Simulation summary

| compound | symmetry | theory | result |
|---|---|---|---|
| MgZn₂MnO₄ | I4̄2m | HSE06 | largest sphere-integrated Mn moment magnitude 4.05 Bohr magnetons |
| Li2Pb2CuB4O10 | C2/c | HSE06 | largest sphere-integrated Cu moment magnitude 0.75 Bohr magnetons |
| Mn₂PaNbO₈ | P1 | HSE06 | largest sphere-integrated Mn moment magnitude 3.27 Bohr magnetons |
| NiV5(PO4)6 | P1 | HSE06 | largest sphere-integrated V moment magnitude 2.15 Bohr magnetons; largest sphere-integrated Ni moment magnitude 1.74 Bohr magnetons |
| Tl₃Co₂PaO₆ | C2/m | HSE06 | largest sphere-integrated Co moment magnitude 2.65 Bohr magnetons |
| CsPd(SO₄)₂ | C2/m | HSE06 | largest sphere-integrated Pd moment magnitude 0.65 Bohr magnetons |
| Tl2MnBr3Cl | Immm | HSE06 | largest sphere-integrated Mn moment magnitude 4.41 Bohr magnetons |
| anhydrous copper nitroprusside (CuFe(NO)(CN)₅) | - | HSE06 | largest sphere-integrated Cu moment magnitude 0.79 Bohr magnetons |
| KCdMnCl6 | C2/c | HSE06 | largest sphere-integrated Mn moment magnitude 3.76 Bohr magnetons |
| Ag₆SbF₁₂ | R3̄ | HSE06 | largest sphere-integrated Ag moment magnitude 0.11 Bohr magnetons |
| BaNi₂F₈ | C2 | HSE06 | largest sphere-integrated Ni moment magnitude 0.90 Bohr magnetons |
| K₃CeU₂O₉ | P3m1 | HSE06 | largest sphere-integrated U moment magnitude 0.87 Bohr magnetons |